1. rhombohedral YOF (01$\bar{1}$2) on a tetragonal WSi$_{2}$ (110) substrate: r²SCAN+rVV10 (remark: this method missed its lab check) optical dielectric constant of the film along the surface normal 3.31
2. tetragonal LaOF (101) on a hexagonal Co (10$\bar{1}$0) substrate: r²SCAN+rVV10 (remark: this method missed its lab check) optical dielectric constant of the film along the surface normal 3.42
3. orthorhombic CaZrO$_{3}$ (010) on a cubic Fe (100) substrate: r²SCAN+rVV10 (remark: this method missed its lab check) optical dielectric constant of the film along the surface normal 4.23
4. Pbam PbZrO3(001), distorted by relaxation, on Im-3m Fe(100): r²SCAN+rVV10 (remark: this method missed its lab check) optical dielectric constant of the film along the surface normal 5.73
5. triclinic HfZrO$_{4}$ (001) on a cubic TaC (100) substrate: r²SCAN+rVV10 (remark: this method missed its lab check) optical dielectric constant of the film along the surface normal 4.52
6. monoclinic ScAl$_{3}$N$_{4}$ (010) on a hexagonal MoN (11$\bar{2}$0) substrate: r²SCAN+rVV10 (remark: this method missed its lab check) optical dielectric constant of the film along the surface normal 4.80
7. rhombohedral Ga$_{2}$O$_{3}$ (0001) on a tetragonal TiAl (101) substrate: r²SCAN+rVV10 (remark: carriers leaked into the film; this method missed its lab check) optical dielectric constant of the film along the surface normal 3.98
8. HfO$_{2}$ (010) (Pbca) on a tetragonal WSi$_{2}$ (001) substrate: r²SCAN+rVV10 (remark: this method missed its lab check) optical dielectric constant of the film along the surface normal 4.88